## Mo Σ13(320) GB with interstitial S at site 1, substitutional S at the large-volume site and a vacancy at the small-volume site
PET-MAD (a learned potential) results
per-defect segregation energy: -1.76 eV
grain boundary energy: 0.507 J/m^2
grain-boundary free volume: 0.923 Å

## a Σ13(510) grain boundary in Cu with C in hole 2 and C in hole 3 and S for its tight atom
PET-MAD (a learned potential) results
per-defect segregation energy: -0.483 eV
grain boundary energy: 0.216 J/m^2
grain-boundary free volume: 1.02 Å

## O2 on Ru(0001) covered by a single atomic layer of Pt (no coadsorbates)
PET-MAD (a learned potential) results
energy barrier for O2 dissociation: 0.00 eV
energy change on dissociative chemisorption of O2: -2.75 eV

## Ga dopant occupying Si site 7 in the film of an a-Ti0.33(Si,Ge)0.67-on-Si0.5Ge0.5 contact (coordination 4 Ti + 2 Ge + 2 Si, sample 4)
a tunnelling model on r2SCAN (VASP, relaxed) results
log10 of the specific contact resistance in Ω cm²: -8.90

## Si-site Sb at the junction of amorphous Ti0.50(Si,Ge)0.50 with Si0.5Ge0.5 (sample no. 11, layer 1, site no. 2, local environment: 2 Ge, 2 Si)
a tunnelling model on r2SCAN (VASP, unrelaxed) results
log10 of the specific contact resistance in Ω cm²: -9.35

## O2 on Ru(0001), with oxygen at 1/4 ML
PET-MAD (a learned potential) results
energy barrier for O2 dissociation: 0.00 eV
energy change on dissociative chemisorption of O2: -6.54 eV

## Σ9(114) GB in W (model 2) with Si replacing the W atom at the expanded site
PET-MAD (a learned potential) results
per-defect segregation energy: -0.267 eV
grain-boundary free volume: 0.742 Å

## Si-site C at the junction of amorphous Ti0.62(Si,Ge)0.38 with Si0.5Ge0.5 (sample no. 1, layer 4, site no. 2, local environment: 2 Ge, 2 Si)
r2SCAN (VASP, relaxed) results
impurity segregation energy from the bulk: -0.0446 eV
electron Schottky barrier shift Δφ_Bn: 0.028 eV
volume change on adding the dopant: -14.6 Å³